Calculated properties

formula & space group & method & magnetization M [μ_B/atom] \\
\hline
Sr2VO4F & P21/c & r2SCAN+rVV10 & 0.00 \\